Calculated properties

formula; system; functional; remark; result
amorphous 2:3:1 indium-gallium-zinc oxide; "O atom (bonded to 1 In and 2 Ga; to 2 Ga without the defect; 2.55 Å from the defect) at interstitial H (charge -1; as H on metal; nearest metals Ga at 1.7 Å, Zn at 1.7 Å, Ga at 2.5 Å, In at 3.5 Å and In at 3.6 Å)"; HSE06 on r²SCAN geometries; "such values missed their lab check; a learned potential made the glass; usually not the lowest form at this charge; includes a lasting rearrangement of the glass"; ¹⁷O QCC (C_Q) 6.50 MHz
amorphous 2:1:3 indium-gallium-zinc oxide; O atom (bonded to 2 In and 2 Zn at 1.93 to 2.22 Å), quenched structure 3, no defects; r²SCAN with semicore states; "such values missed their lab check; a learned potential made the glass"; ¹⁷O QCC (C_Q) 1.87 MHz
amorphous 2:1:1 indium-gallium-zinc oxide; "O atom (bonded to 2 In and 2 Ga; 3.24 Å from the defect) at an O vacancy holding one H (charge -1; as H on metal; the missing O was bonded to 1 In, 2 Ga and 1 Zn; nearest metals Ga at 1.6 Å, Ga at 1.6 Å, Zn at 2.1 Å, In at 2.1 Å and In at 3.7 Å)"; LAK on r²SCAN geometries; "such values missed their lab check; a learned potential made the glass; it may ionize in a larger cell; metals trap two of the electrons, and in HSE06 such forms are almost never as stable as charge +1; the sign means little, as η is near 1"; ¹⁷O QCC (C_Q) -1.91 MHz
amorphous indium gallium oxide with an atomic In:Ga ratio of 2:1; "O atom (of a hydroxyl; neighbours Ga at 2.02 Å (which has 5 O), In at 2.14 Å (4 O), In at 2.48 Å (6 O); H at 0.977 Å; 0.98 Å from the defect) at interstitial H (charge -1; as a hydroxyl; nearest metals Ga at 2.5 Å, In at 2.5 Å, In at 2.9 Å, In at 2.9 Å and Ga at 2.9 Å)"; r²SCAN; "such values missed their lab check; a learned potential made the glass; metals trap two of the electrons, and in HSE06 such forms are almost never as stable as charge +1; includes a lasting rearrangement of the glass"; "¹⁷O QCC (C_Q) -6.00 MHz; electric field gradient asymmetry parameter 0.53"
amorphous indium zinc oxide with an atomic In:Zn ratio of 1:2; "O atom (bonded to 1 In and 3 Zn; 2.88 Å from the defect) at an O vacancy holding one H (charge -1; as H on metal; the missing O was bonded to 4 Zn; nearest metals Zn at 1.7 Å, Zn at 1.8 Å, Zn at 2.3 Å, Zn at 3.2 Å and Zn at 3.4 Å)"; r²SCAN; "such values missed their lab check; a learned potential made the glass; it may ionize in a larger cell; metals trap two of the electrons, and in HSE06 such forms are almost never as stable as charge +1; includes a lasting rearrangement of the glass"; "¹⁷O QCC (C_Q) -2.67 MHz; electric field gradient asymmetry parameter 0.30"
amorphous 3:1:2 indium-gallium-zinc oxide; "O atom (bonded to 3 In and 1 Zn; 3.80 Å from the defect) at an O vacancy with one H 3.6 Å away (charge -1; as H on metal; the missing O was bonded to 3 In and 1 Ga; the metals nearest to the vacant site are Zn at 1.5 Å, Ga at 1.6 Å, In at 2.5 Å, Zn at 2.8 Å and Zn at 3.5 Å)"; HSE06 on r²SCAN geometries; "such values missed their lab check; a learned potential made the glass; it may ionize in a larger cell; metals trap two of the electrons, and in HSE06 such forms are almost never as stable as charge +1"; ¹⁷O QCC (C_Q) 1.23 MHz
amorphous 3:2:1 indium-gallium-zinc oxide; "O atom (neighbours Ga at 1.97 Å (which has 5 O), In at 2.15 Å (6 O), Zn at 2.16 Å (4 O), Ga at 2.27 Å (5 O); 2.45 Å from the defect) at an O vacancy with one H 3.5 Å away (charge -1; as H on metal; the missing O was bonded to 1 Ga and 3 Zn; the metals nearest to the vacant site are Zn at 1.5 Å, Ga at 1.7 Å, Zn at 2.0 Å, In at 3.3 Å and Ga at 3.5 Å)"; r²SCAN; "such values missed their lab check; a learned potential made the glass; metals trap two of the electrons, and in HSE06 such forms are almost never as stable as charge +1"; "¹⁷O QCC (C_Q) 2.53 MHz; electric field gradient asymmetry parameter 0.68"
amorphous indium gallium oxide with an atomic In:Ga ratio of 1:5; "O atom (bonded to 1 In and 2 Ga; 3.24 Å from the defect) at an O vacancy holding two H (charge +2; as one H on metal and a hydroxyl; the missing O was bonded to 1 In and 2 Ga; nearest metals Ga at 1.8 Å, Ga at 1.9 Å, In at 2.3 Å, Ga at 3.1 Å and Ga at 3.3 Å)"; LAK on r²SCAN geometries; "such values missed their lab check; a learned potential made the glass"; ¹⁷O QCC (C_Q) 4.84 MHz
amorphous indium zinc oxide with an atomic In:Zn ratio of 1:3; "O atom (bonded to 4 Zn; 3.03 Å from the defect) at an O vacancy holding one H (charge +1; as H on metal; the missing O was bonded to 1 In and 3 Zn; nearest metals Zn at 2.0 Å, Zn at 2.1 Å, In at 2.4 Å, Zn at 2.8 Å and Zn at 3.4 Å)"; HSE06 on r²SCAN geometries; "such values missed their lab check; a learned potential made the glass"; ¹⁷O QCC (C_Q) -1.55 MHz
amorphous 2:1:2 indium-gallium-zinc oxide; "O atom (bonded to 1 In, 1 Ga and 2 Zn; 3.71 Å from the defect) at an O vacancy holding one H (charge +1; as H on metal; the missing O was bonded to 2 In and 1 Zn; nearest metals In at 2.0 Å, Zn at 2.1 Å, In at 2.1 Å, Zn at 2.9 Å and Ga at 3.6 Å)"; HSE06 on r²SCAN geometries; "such values missed their lab check; a learned potential made the glass"; ¹⁷O QCC (C_Q) -1.28 MHz
amorphous In-Zn oxide (In:Zn = 2:1); "O atom (bonded to 2 In and 2 Zn; 2.94 Å from the defect) at interstitial H (charge +1; as a hydroxyl; nearest metals Zn at 2.3 Å, In at 2.6 Å, In at 2.7 Å, In at 2.8 Å and In at 3.0 Å)"; HSE06 on r²SCAN geometries; "such values missed their lab check; a learned potential made the glass"; ¹⁷O QCC (C_Q) -2.85 MHz
amorphous indium zinc oxide with an atomic In:Zn ratio of 5:1; O atom (bonded to 1 In and 3 Zn at 1.90 to 2.28 Å), quenched structure 3, no defects; LAK on r²SCAN geometries; "such values missed their lab check; a learned potential made the glass"; ¹⁷O QCC (C_Q) 1.91 MHz